Calculated properties

Formula  Symmetry  Case  Functional  Remark  Result
perovskite SrZrO3 with 1 Mg and 1 W both substituting for Zr per 8 formula units  -  lowest arrangement found, stress-free, space group P-1, pseudocubic axes a ≤ b ≤ c, single domain at 0 K and fixed strain  DFT (PBEsol)  the same calculation in r2SCAN+rVV10 missed its lab check; its force constants are noisier than usual  lowest principal static permittivity 36.0; middle principal static permittivity 47.1; highest principal static permittivity 57.1
Pca2_1 HfO2 (111) slab in vacuum (6 cation layers)  -  polar axis c, 1×2 cell, with 2 × (OH⁻ added on the positive face and H⁺ added on the negative face), doped with 1 Si for Hf per 90 Å² cell, dopants in the outermost cation layer at the polarization's positive face  r²SCAN+rVV10  not checked against measurements  solution energy (taking up α-cristobalite and giving off monoclinic HfO2) 0.502 eV per Si
NiSi  No. 62  pair of off-center substitutional O atoms on Ni sites, MnP type structure, 96-site supercell  PBEsol on rescaled r²SCAN geometries  not checked against measurements; may include binding to the vacancy beside O; the two sharing one site, which wasn't tried, may be lower  binding energy (of the most stable configuration found, positive if they attract) 1.529 eV
Pd  No. 225  diffusion of interstitial P  r²SCAN+rVV10 + harmonic transition-state theory on rescaled r²SCAN geometries and vibrations  not checked against measurements; run without spin, though r2SCAN would give the crystal moments  log10 of the diffusivity in m²/s (100 °C) -24.6; log10 of the diffusivity in m²/s (400 °C) -16.2; log10 of the diffusivity in m²/s (800 °C) -12.2; activation energy of diffusion (Arrhenius slope at 400 °C) 1.41 eV; log10 of the diffusion prefactor D0 in m²/s (400 °C) -5.6
the fourth transition state in the aqueous cleavage of the Si-O bond of Si(OH)3-OH by water (helped by HF)  -  3 further explicit waters, etchant at 1 mol/L, associative path; at this point: Si-O breaks and H transfer  ωB97M-V/SMD//B3LYP-D4  -  Si-O Wiberg bond order (bond to the leaving group) 0.22; intrinsic atomic orbital charge on the central Si 1.91 e; intrinsic atomic orbital charge on the leaving O -0.74 e
ferroelectric orthorhombic HfO2  -  Sc_{Hf}–Vac_{O} complex, charge +2, spin 1/2, on the O site with 3 Hf at a mean 2.10 Å, about C1 symmetry, nucleus: O with 4 Hf at 2.14 to 2.21 Å, 2.69 Å from the atom with the most spin  HSE06 hybrid DFT  the electron may be partly the host's own  net p spin on the atom (in its PAW sphere) 0.019 electrons
c-Si  -  Se_{Si}–Zn_{Si} complex, charge +1, spin 1/2, about Cs symmetry, nucleus: Si with 4 Si at 2.35 to 2.36 Å, 3.8 Å from the atom with the most spin, mean of 2 alike, the higher in isotropic coupling's size of 2 such  DD-PBE0 on HSE06 geometries  probably depends on the cell's size; the isotropic part lacks core polarization  isotropic ²⁹Si hyperfine coupling a -4.61 MHz; axial ²⁹Si hyperfine coupling b (A∥ = a + 2b) -2.80 MHz
the reaction SiBr3Cl* → SiBr3* + Cl* on Si-terminated HfSi(210) (axes b < c < a)  -  -  r²SCAN+rVV10//rev-vdW-DF2  the same calculation in rev-vdW-DF2 missed its lab check; the path may rise further; only an estimate, as no saddle converged; further bonds break past the saddle  activation barrier from the adsorbed reactant 0.01 eV; energy of the transition state relative to the gas-phase reactant -0.86 eV
amorphous Ga-Zn oxide (Ga:Zn = 1:5)  -  Zn atom (bonded to 4 O; 2.99 Å from the defect) at an O vacancy holding one H (charge +1; as H on metal; the missing O was bonded to 2 Ga and 1 Zn; nearest metals Ga at 1.7 Å, Zn at 2.0 Å, Ga at 2.9 Å, Zn at 3.1 Å and Ga at 3.4 Å)  LAK on r²SCAN geometries  such values missed their lab check; a learned potential made the glass  quadrupole coupling C_Q of ⁶⁷Zn 47.9 MHz
bilayer of GaSe-type GaInS2 (S-In-Ga-S from the bottom) on GaSe-type GaInS2 (S-Ga-In-S from the bottom) in AbbA CbbC stacking  -  sites lettered from the bottom, anions in capitals  rev-vdW-DF2 with spin-orbit coupling  not checked against measurements  valence band maximum relative to the vacuum above (at 0.21 of the way from Γ to K) -6.070 eV; share of the valence band maximum on layer 1 from the bottom 50 %; share of the valence band maximum on layer 2 from the bottom 50 %; conduction band minimum relative to the vacuum above (at Γ) -4.676 eV; share of the conduction band minimum on layer 1 from the bottom 50 %; share of the conduction band minimum on layer 2 from the bottom 50 %
an extra La atom in amorphous Ru70Ta30  -  relaxed from the largest voids, mean over sites  r2SCAN meta-GGA  this method missed its lab check; a learned potential made the glass; single hops understate the barrier to diffusion  barrier of the easiest single hop 2.38 eV
ZrSi2  Cmcm  randomly placed interstitial O atoms, 5.9 per 100 lattice sites, atoms at rest, averaged over directions  LDA + Kubo-Greenwood on PBEsol geometries  not checked against measurements  residual resistivity 105 μΩ cm; residual resistivity per defect concentration 18 μΩ cm per % of sites
the gas-phase ligand exchange TaH2F3 + SiH4 → TaH3F2 + SiH3F  -  -  ωB97X-D3(BJ)  -  Ta-H distance (new bond in the first product) 1.73 Å; Ta-H Mayer bond order (new bond in the first product) 0.96; Hirshfeld charge on the Ta in the first product 0.73 e; Si-F distance (new bond in the second product) 1.61 Å; Si-F Mayer bond order (new bond in the second product) 1.06; Hirshfeld charge on the Si in the second product 0.43 e
InGaZnO4  No. 10  Si_{Ga}–Vac_{In} complex, with its cations ordered, on the In site with 6 O neighbours at a mean 2.19 Å, net spin 2 μB at charge 0 and 1 μB at charge -1  HISS + one-dimensional multiphonon theory with HSE06 coupling  one charge is never the lowest (negative U); the same atoms are lower as another defect; from an extrapolated curve; such values missed their lab check badly, and real capture can be far faster  direct multiphonon capture cross-section at 300 K (electron capture at charge 0) 3.6e-18 cm²
gaseous SnH(OH)2  -  name: hydridodihydroxotin  binary-encounter-Bethe (BEB) theory on G0W0 levels//ωB97X-D3(BJ)  not checked against measurements  total electron-impact ionization cross section at 10 eV 0.113 Å²; total electron-impact ionization cross section at 12 eV 0.370 Å²; total electron-impact ionization cross section at 15 eV 1.38 Å²; total electron-impact ionization cross section at 20 eV 3.24 Å²; total electron-impact ionization cross section at 30 eV 5.79 Å²; total electron-impact ionization cross section at 50 eV 7.92 Å²
polar orthorhombic (Pca21) HfO2 with Mg on 3.12% of the cation sites, compensating vacancies on 1.56% of the O sites and uncompensated vacancies on 3.12% of the O sites  -  stress-free, one quasi-random Hf31MgO61 cell, single domain, axis 1 the long one and 3 along the polarization as counted from fluorite  r2SCAN meta-GGA  not checked against measurements  piezoelectric constant e33 -1.37 C/m²; piezoelectric constant e31 -1.62 C/m²; piezoelectric constant e32 -1.34 C/m²; piezoelectric constant e15 -0.28 C/m²; piezoelectric constant e24 0.57 C/m²
TS for Ge-Si bond breaking by H2O in the Ge(SiH3)(OH)2-SiH3 cluster model of SiGe, in water  -  1 further explicit water, in pure water, direct path with no adduct; at this point: Ge-O forms, Ge-Si breaks and H transfer  B3LYP-D4/C-PCM  -  Ge-Si distance (bond to the leaving group) 3.353 Å; magnitude of the imaginary frequency 118 cm-1; Ge-O distance (forming bond) 1.934 Å; angle between the forming bond and the bond to the leaving group 71 degrees
AlCl3 adsorbed on the (110) face of CoAl terminated by both aluminum and cobalt and already bearing 17.6 cobalt adatoms per square nanometer  -  0.91 nm² cell  r²SCAN+rVV10//rev-vdW-DF2  the same calculation in rev-vdW-DF2 missed its lab check on clean surfaces; the energy of spin polarization is rev-vdW-DF2's; an adsorbed state may be short-lived; it may split as it lands; the slab's lower magnetic state isn't used  adsorption energy (negative if bound) -2.77 eV
gaseous ScEt2(OH)  -  name: diethyl(hydroxo)scandium  binary-encounter-Bethe (BEB) theory on G0W0 levels//ωB97X-D3(BJ)  not checked against measurements  total electron-impact ionization cross section at 70 eV 19.1 Å²; total electron-impact ionization cross section at 100 eV 18.5 Å²; total electron-impact ionization cross section at 200 eV 14.7 Å²; total electron-impact ionization cross section at 500 eV 8.60 Å²; total electron-impact ionization cross section at 1000 eV 5.21 Å²
magnesium at the (110) twist boundary (Σ3) of bcc molybdenum  -  1.19 solute atoms per nm²  r2SCAN meta-GGA  this method missed its lab check; the solute's site lies off the boundary plane  segregation energy from its most stable site in bulk Mo (negative if bound) (most stable site) 0.03 eV
amorphous In-Ga-Zn oxide (In:Ga:Zn = 2:1:1)  -  O atom (bonded to 1 In, 1 Ga and 1 Zn at 1.91 to 2.16 Å), defect-free, quenched sample 8  LAK on r²SCAN geometries  such values missed their lab check; a learned potential made the glass  quadrupole coupling C_Q of ¹⁷O 4.64 MHz
alpha-Al2O3  No. 167  N_{O}–Si_{Al} complex, in its lowest form at each charge  r2SCAN meta-GGA  the supercell may bias an open shell's anisotropy; not checked against measurements  lowest principal value of the elastic dipole (positive if it expands the crystal) (charge +1, Fermi level at the valence band top) -4.7 eV; middle principal value of the elastic dipole (positive if it expands the crystal) (charge +1, Fermi level at the valence band top) -2.2 eV; highest principal value of the elastic dipole (positive if it expands the crystal) (charge +1, Fermi level at the valence band top) 5.2 eV
atomic N on AlN(0001) with a 3:1 mix of OH and H2O on the top-layer Al atoms  -  coverage 1.00 per nm²  r²SCAN+rVV10  the slab has an unscreened polarization field; the surface is metastable, as it has a lower form; at best metastable, as a reacted form is lower in r2SCAN+rVV10  deformation energy of the surface 0.00 eV; interaction energy of the deformed adsorbate and surface -0.08 eV; nonlocal dispersion term of the adsorption energy -0.05 eV; zero-point energy change on adsorption 0.01 eV
one Ta adatom on strained Co(0001) (εxx = εyy = +1.5%)  -  -  transition-state theory on RPBE  not checked against measurements  rate per path of hopping in the easiest direction (25 °C) 2.5e+07 s⁻¹; rate per path of hopping in the easiest direction (100 °C) 2.5e+08 s⁻¹; rate per path of hopping in the easiest direction (250 °C) 3.3e+09 s⁻¹; rate per path of hopping in the easiest direction (400 °C) 1.4e+10 s⁻¹